Calculated properties

When BaF₂(111) on top of cubic NbN(100) is calculated with r2SCAN+rVV10 (remark: an idealized interface; this method failed its lab check), the clamped-ion inverse interface capacitance is 1.0 m²/F and the interface contribution to EOT (frozen ions) is 0.3 angstrom.

We ran r2SCAN+rVV10 on hexagonal Si₃N₄(0001) on top of CoSi₂(111) (remark: an idealized interface; this method failed its lab check) and found that its clamped-ion inverse interface capacitance is 0.4 m²/F and its interface contribution to EOT (frozen ions) is 0.1 angstrom.

When Pca21 ZrO2(210) on P-6m2 WN(0001) is calculated with r2SCAN+rVV10 (remark: an idealized interface; this method failed its lab check), the clamped-ion inverse interface capacitance is 0.4 m²/F and the interface contribution to EOT (frozen ions) is 0.1 angstrom.

We ran r2SCAN+rVV10 on tetragonal HfO₂(100) (distorted by relaxation) on top of TiN(100) (remark: an idealized interface; this method failed its lab check) and found that its clamped-ion inverse interface capacitance is 1.5 m²/F and its interface contribution to EOT (frozen ions) is 0.5 angstrom.

When Fm-3m CaF2(110) on Pnma SrRuO3(100) is calculated with r2SCAN+rVV10 (remark: an idealized interface; this method failed its lab check), the clamped-ion inverse interface capacitance is 8.5 m²/F and the interface contribution to EOT (frozen ions) is 2.9 angstrom.

We ran r2SCAN+rVV10 on La₂SiO₅(010) on top of HfN(100) (remark: carriers leaked into the film; an idealized interface; this method failed its lab check) and found that its clamped-ion inverse interface capacitance is -2.5 m²/F and its interface contribution to EOT (frozen ions) is -0.9 angstrom.

When I-42m Zr3GeO8(001) on Im-3m Ta(100) is calculated with r2SCAN+rVV10 (remark: an idealized interface; this method failed its lab check), the clamped-ion inverse interface capacitance is -2.5 m²/F and the interface contribution to EOT (frozen ions) is -0.9 angstrom.

We ran r2SCAN+rVV10 on Mg(OH)₂(0001) on top of Ni(111) (remark: an idealized interface; this method failed its lab check) and found that its clamped-ion inverse interface capacitance is 0.6 m²/F and its interface contribution to EOT (frozen ions) is 0.2 angstrom.

We ran r2SCAN+rVV10 on cubic BN(110) on top of NiAl(110) (remark: an idealized interface; this method failed its lab check) and found that its clamped-ion inverse interface capacitance is -1.6 m²/F and its interface contribution to EOT (frozen ions) is -0.5 angstrom.

We ran r2SCAN+rVV10 on trigonal La₂O₃(0001) on top of WSi₂(110) (remark: an idealized interface; this method failed its lab check) and found that its clamped-ion inverse interface capacitance is -0.6 m²/F and its interface contribution to EOT (frozen ions) is -0.2 angstrom.

We ran r2SCAN+rVV10 on tetragonal ZrO₂(001) on top of TaC(100) (remark: an idealized interface; this method failed its lab check) and found that its clamped-ion inverse interface capacitance is -1.2 m²/F and its interface contribution to EOT (frozen ions) is -0.4 angstrom.

We ran r2SCAN+rVV10 on tetragonal ZrO₂(100) (distorted by relaxation) on top of Ag(110) (remark: an idealized interface; this method failed its lab check) and found that its clamped-ion inverse interface capacitance is 2.6 m²/F and its interface contribution to EOT (frozen ions) is 0.9 angstrom.

We ran r2SCAN+rVV10 on P4/nmm LaOF(101) on Im-3m W(110) (remark: an idealized interface; this method failed its lab check) and found that its clamped-ion inverse interface capacitance is -1.8 m²/F and its interface contribution to EOT (frozen ions) is -0.6 angstrom.

When AlF₃(11-20) on top of 1L WSe₂ is calculated with r2SCAN+rVV10 (remark: an idealized interface; this method failed its lab check), the clamped-ion inverse interface capacitance is 16.7 m²/F and the interface contribution to EOT (frozen ions) is 5.8 angstrom.

We ran r2SCAN+rVV10 on cubic ZrO₂(111) on top of hexagonal Co(0001) (remark: an idealized interface; this method failed its lab check) and found that its clamped-ion inverse interface capacitance is -0.8 m²/F and its interface contribution to EOT (frozen ions) is -0.3 angstrom.

When Pm-3m SrTiO3(110), distorted by relaxation, on P42/mnm IrO2(100) is calculated with r2SCAN+rVV10 (remark: an idealized interface; this method failed its lab check), the clamped-ion inverse interface capacitance is 2.7 m²/F and the interface contribution to EOT (frozen ions) is 0.9 angstrom.

When P63mc AlN(10-10) on Pm-3m RuAl(100) is calculated with r2SCAN+rVV10 (remark: an idealized interface; this method failed its lab check), the clamped-ion inverse interface capacitance is -2.1 m²/F and the interface contribution to EOT (frozen ions) is -0.7 angstrom.

When ferroelectric orthorhombic HfO₂(210) on top of TiAl(101) is calculated with r2SCAN+rVV10 (remark: an idealized interface; this method failed its lab check), the clamped-ion inverse interface capacitance is -0.6 m²/F and the interface contribution to EOT (frozen ions) is -0.2 angstrom.

When MgO(100) on top of TiN(100) is calculated with r2SCAN+rVV10 (remark: an idealized interface; this method failed its lab check), the clamped-ion inverse interface capacitance is 1.7 m²/F and the interface contribution to EOT (frozen ions) is 0.6 angstrom.

We ran r2SCAN+rVV10 on Aea2 Si2CN4(100) on Fm-3m Ni(110) (remark: an idealized interface; this method failed its lab check) and found that its clamped-ion inverse interface capacitance is -3.0 m²/F and its interface contribution to EOT (frozen ions) is -1.0 angstrom.

We ran r2SCAN+rVV10 on CaZrO₃(100) on top of Ir(100) (remark: an idealized interface; this method failed its lab check) and found that its clamped-ion inverse interface capacitance is -1.0 m²/F and its interface contribution to EOT (frozen ions) is -0.4 angstrom.

We ran r2SCAN+rVV10 on LaLuO₃(001) on top of RuAl(110) (remark: an idealized interface; this method failed its lab check) and found that its clamped-ion inverse interface capacitance is -0.5 m²/F and its interface contribution to EOT (frozen ions) is -0.2 angstrom.

We ran r2SCAN+rVV10 on BaF₂(111) on top of Ag(111) (remark: an idealized interface; this method failed its lab check) and found that its clamped-ion inverse interface capacitance is 1.3 m²/F and its interface contribution to EOT (frozen ions) is 0.4 angstrom.

When Fd-3m C(100) on Fm-3m Rh(100) is calculated with r2SCAN+rVV10 (remark: an idealized interface; this method failed its lab check), the clamped-ion inverse interface capacitance is -2.9 m²/F and the interface contribution to EOT (frozen ions) is -1.0 angstrom.

We ran r2SCAN+rVV10 on SrF₂(111) on top of 1L WS₂ (remark: an idealized interface; this method failed its lab check) and found that its clamped-ion inverse interface capacitance is 8.8 m²/F and its interface contribution to EOT (frozen ions) is 3.1 angstrom.

We ran r2SCAN+rVV10 on trigonal SiO₂(10-10) on top of MoN(11-20) (remark: an idealized interface; this method failed its lab check) and found that its clamped-ion inverse interface capacitance is -1.8 m²/F and its interface contribution to EOT (frozen ions) is -0.6 angstrom.

We ran r2SCAN+rVV10 on cubic HfO₂(110) (distorted by relaxation) on top of Ag(110) (remark: an idealized interface; this method failed its lab check) and found that its clamped-ion inverse interface capacitance is 1.1 m²/F and its interface contribution to EOT (frozen ions) is 0.4 angstrom.

We ran r2SCAN+rVV10 on Y₂O₃(110) on top of α-W(110) (remark: an idealized interface; this method failed its lab check) and found that its clamped-ion inverse interface capacitance is 0.2 m²/F and its interface contribution to EOT (frozen ions) is 0.1 angstrom.

We ran r2SCAN+rVV10 on AlGaN₂(010) on top of Rh(100) (remark: an idealized interface; this method failed its lab check) and found that its clamped-ion inverse interface capacitance is -1.9 m²/F and its interface contribution to EOT (frozen ions) is -0.6 angstrom.

When MgO(100) on top of tetragonal MoO₂(001) is calculated with r2SCAN+rVV10 (remark: an idealized interface; this method failed its lab check), the clamped-ion inverse interface capacitance is 2.9 m²/F and the interface contribution to EOT (frozen ions) is 1.0 angstrom.

When MgF₂(100) on top of RuO₂(100) is calculated with r2SCAN+rVV10 (remark: an idealized interface; this method failed its lab check), the clamped-ion inverse interface capacitance is 2.3 m²/F and the interface contribution to EOT (frozen ions) is 0.8 angstrom.

When rhombohedral Al₂O₃(0001) on top of Ir(111) is calculated with r2SCAN+rVV10 (remark: an idealized interface; this method failed its lab check), the clamped-ion inverse interface capacitance is -2.2 m²/F and the interface contribution to EOT (frozen ions) is -0.8 angstrom.